DFT results

| Formula | Space group | System | Theory | Remark | Surface energy per unit area [J/m^2] |
|---|---|---|---|---|---|
| Fe5Ir | Cmmm | (100) surface, 8.1 Å film | HSE | doubtful: it includes the strain energy of another functional's geometry | 2.29 |
| CsRbHCl | R3m | (11-20) surface, 9.1 Å film | r²SCAN+D3(BJ) | doubtful: it includes the strain energy of another functional's geometry | 0.27 |
| AlLa₂Si (100) surface | P2₁/m, #11 | 5.8 Å thick layer | WC | doubtful: it includes the strain energy of another functional's geometry | 1.09 |
| BaBiCdPSr (110) surface | Cmc2₁, #36 | 13.3 Å thick layer | PBEsol+D3 | doubtful: it includes the strain energy of another functional's geometry | 0.85 |
| Al₆Ta (001) surface | I4/mmm, #139 | 14.3 Å thick layer | r²SCAN+SOC | - | 1.25 |
| Pb₃Se₂Sn₂Te₃ (100) surface | C2/m, #12 | 6.4 Å thick layer | GGA-PBEsol | - | 0.48 |
| RhV (100) surface | Cmmm, #65 | 8.6 Å thick layer | GGA-PBEsol | - | 3.18 |
| La₂Sr (110) surface | I4/mmm, #139 | 13.2 Å thick layer | WC | doubtful: it includes the strain energy of another functional's geometry | 0.65 |
| Sc2AgGa2 | C2/m | (010) surface, 6.3 Å film | MACE-MPA-0 (machine-learned potential) | - | 1.24 |
| pyrite-type zinc dioxide (110) surface | - | 3.4 Å thick layer | r²SCAN | - | 1.30 |
| C₃HfTaV (110) surface | I4mm, #107 | 6.6 Å thick layer | r²SCAN | - | 1.40 |
| ordered RbMg₀.₅Cd₀.₅F₃ (110) surface | Fm-3m, #225 | 11.9 Å thick layer | SevenNet-l3i5 (machine-learned potential) | - | 0.71 |
| Al₂NbNi (110) surface | P4/mmm, #123 | 4.0 Å thick layer | r²SCAN | - | 1.88 |
| Mo₅Ta (11-20) surface | P-3m1, #164 | 8.9 Å thick layer | PET-MAD-S 1.6 (machine-learned potential) | - | 2.96 |
| MoPd₃ (11-20) surface | R-3m, #166 | 5.5 Å thick layer | GGA-PBEsol | - | 2.11 |
| L12 titanium trialuminide (111) surface | - | 9.1 Å thick layer | BLYP | doubtful: it includes the strain energy of another functional's geometry | 0.40 |
| AuCuPtTi (100) surface | I-4m2, #119 | 5.8 Å thick layer | HSE | doubtful: it includes the strain energy of another functional's geometry | 1.92 |
| BiCa₄ITe₂ (100) surface | I4/mmm, #139 | 6.3 Å thick layer | PET-MAD-S 1.6 (machine-learned potential) | - | 0.32 |
| Si₂Ti₂V (100) surface | P4/mbm, #127 | 12.9 Å thick layer | GGA-PBEsol | - | 2.84 |
| Pd₄W (10-11) surface | R-3m, #166 | 4.8 Å thick layer | WC | doubtful: it includes the strain energy of another functional's geometry | 2.18 |
| Ni₃Pt (10-10) surface | R-3m, #166 | 6.8 Å thick layer | GGA-PBEsol | - | 2.28 |
| Ba₂BiLi₂Sb (11-20) surface | P-6m2, #187 | 7.4 Å thick layer | HSE | - | 0.69 |
| B₂PSb (11-20) surface | R3m, #160 | 8.6 Å thick layer | GGA-PBEsol | - | 1.30 |
| AuAg | Pmma | (001) surface, 15.0 Å film | EAM (force field) | - | 1.19 |
| AgHfInS₃ (110) surface | Cmcm, #63 | 7.0 Å thick layer | GGA-PBEsol | - | 0.52 |
| AsBaF (001) surface | Cmcm, #63 | 8.7 Å thick layer | GGA-PBEsol | - | 0.46 |
| Ga₂STe₂ (100) surface | Imm2, #44 | 8.2 Å thick layer | r²SCAN | - | 0.34 |
| BaGe₂Ru₂ (010) surface | Fddd, #70 | 7.9 Å thick layer | r²SCAN | - | 1.56 |
| Ge₃Pd₂ (100) surface | Pnma, #62 | 8.4 Å thick layer | GGA-PBEsol | - | 1.56 |
| KSrSb | P63/mmc | (10-10) surface, 15.0 Å film | LDA | doubtful: it includes the strain energy of another functional's geometry | 0.92 |
| D022 MoNi3 | I4/mmm | (100) surface, 3.5 Å film | HSE | doubtful: it includes the strain energy of another functional's geometry | 2.71 |
| CaGa₂Ni (001) surface | Cmcm, #63 | 6.9 Å thick layer | MACE-MPA-0 (machine-learned potential) | - | 1.06 |